Simulation summary

When Rh4IrPt5 in P-1 is calculated with r²SCAN, the 24 component of the elastic stiffness tensor in Voigt notation is -15.1 GPa, the 25 component of the elastic stiffness tensor in Voigt notation is 11.3 GPa, the 26 component of the elastic stiffness tensor in Voigt notation is 15.0 GPa, the 34 component of the elastic stiffness tensor in Voigt notation is 11.4 GPa, the 35 component of the elastic stiffness tensor in Voigt notation is -22.2 GPa and the 36 component of the elastic stiffness tensor in Voigt notation is 3.3 GPa.
We ran r²SCAN on Ta2Mo3 in I4/mmm and found that its calculated energy gap is 0.00 eV.